First-principles data

Formula & Symmetry & Case & Method & Remark & Result \\
\hline
orthorhombic Ru2TiP3 & Pnma, orthorhombic & spin-unpolarized & r2SCAN+rVV10 & - & atomic volume 14.1 A^3/atom \\
Mn2TiTe4 & Cmmm & - & DFT (r2SCAN) & - & atomic volume 27.1 A^3/atom \\
trigonal UFe2O6 & P-31m, trigonal & - & r2SCAN+U & - & compression modulus 202 GPa \\
rhombohedral Fe11O16 & R-3m, rhombohedral & - & r2SCAN+U & - & crystal density 4.91 g/cm3; formation energy ΔEcp relative to the most competing phases 41 meV atom⁻¹; N(EF) 0.30 per eV per atom \\
orthorhombic SnAl2Si2 & Amm2, orthorhombic & - & DFT (r2SCAN) & - & enthalpy of formation 0.07 eV atom⁻¹ \\
Cu3ScO6 & Cmmm & - & a test of r2SCAN+U's magnetic order (no splitting calculated) & not an altermagnet & HSE06 mean altermagnetic band splitting 0.000 eV \\
trigonal Bi4Cd2Mg3Ba & P-3m1, trigonal & - & r2SCAN+rVV10 & - & enthalpy of formation -0.41 eV atom⁻¹ \\
tetragonal Cu4BiO4 & I4/mmm, tetragonal & - & r2SCAN+rVV10 & - & computed band gap Eg 0.00 eV \\
FeNiB & P4/nbm & - & DFT (r2SCAN) & - & atomic volume 8.8 A^3/atom \\
Ba2La2NiAs4 & P-6m2 & - & DFT (r2SCAN) & - & atomic volume 29.8 A^3/atom \\
tetragonal Mn2Sr2OSe2F2 & I4/mmm, tetragonal & - & DFT (r2SCAN) & - & atomic volume 18.0 A^3/atom \\
orthorhombic Mo2O5 & Pmmn, orthorhombic & - & r2SCAN+U & - & modulus of rigidity 46 GPa; Young's modulus 122 GPa \\
tetragonal Au2Pd2Co & I4/mmm, tetragonal & - & DFT (r2SCAN) & - & enthalpy of formation -0.03 eV atom⁻¹ \\
trigonal MnGeTeO6 & P321, trigonal & - & r2SCAN+U+rVV10 & - & crystal density 5.99 g/cm3; formation energy ΔEcp relative to the most competing phases 5 meV atom⁻¹ \\
Ag2Mg2SiO5 & Ama2 & - & DFT (r2SCAN) & - & atomic volume 12.5 A^3/atom \\
tetragonal In3ScO3 & P4/mmm, tetragonal & - & DFT (r2SCAN) & - & net magnetic moment μ 0.00 μ_B/atom \\